crystal  system  method  remark  result
oxygen vacancy in 1:4:1 amorphous In-Ga-Zn oxide (In:Ga:Zn cation ratio)  mean of the samples  HSE06 + transition-state theory with r2SCAN prefactors  a learned potential made the glass; not checked against measurements  log10 of the defect's diffusivity in cm²/s (at 100 °C, Fermi level at the conduction band minimum, with trapping at charge 0) -25.5; log10 of the defect's diffusivity in cm²/s (at 200 °C, Fermi level at the conduction band minimum, with trapping at charge 0) -20.3; log10 of the defect's diffusivity in cm²/s (at 300 °C, Fermi level at the conduction band minimum, with trapping at charge 0) -16.9; log10 of the defect's diffusivity in cm²/s (at 400 °C, Fermi level at the conduction band minimum, with trapping at charge 0) -14.5
oxygen vacancy in 3:2:1 amorphous In-Ga-Zn oxide (In:Ga:Zn cation ratio)  N = 174 atoms, sample 1  DD-PBE0 + transition-state theory with r2SCAN prefactors  a learned potential made the glass; not checked against measurements; the highest saddle's energy is only estimated  log10 of the defect's diffusivity in cm²/s (charge +2, at 100 °C) -21.0; log10 of the defect's diffusivity in cm²/s (charge +2, at 200 °C) -16.6; log10 of the defect's diffusivity in cm²/s (charge +2, at 300 °C) -13.8; log10 of the defect's diffusivity in cm²/s (charge +2, at 400 °C) -11.8
a-In-Ga-Zn-O (In:Ga:Zn = 2:2:1) containing an H_i defect  N = 168 atoms, sample 4  HSE06 (relaxed in HSE06) + transition-state theory with r2SCAN prefactors  a learned potential made the glass; the activation energy is too high, to judge by measurements  log10 of the defect's diffusivity in cm²/s (charge +1, at 100 °C) -18.6; log10 of the defect's diffusivity in cm²/s (charge +1, at 200 °C) -15.1; log10 of the defect's diffusivity in cm²/s (charge +1, at 300 °C) -12.9; log10 of the defect's diffusivity in cm²/s (charge +1, at 400 °C) -11.3
oxygen vacancy in amorphous mixed Ga–Zn oxide, metal ratio Ga:Zn = 5:1  mean of the samples  HISS + transition-state theory with r2SCAN prefactors  a learned potential made the glass; not checked against measurements  log10 of the defect's diffusivity in cm²/s (at 100 °C, Fermi level at the conduction band minimum, with trapping at charge 0) -42.3; log10 of the defect's diffusivity in cm²/s (at 200 °C, Fermi level at the conduction band minimum, with trapping at charge 0) -33.5; log10 of the defect's diffusivity in cm²/s (at 300 °C, Fermi level at the conduction band minimum, with trapping at charge 0) -27.7; log10 of the defect's diffusivity in cm²/s (at 400 °C, Fermi level at the conduction band minimum, with trapping at charge 0) -23.7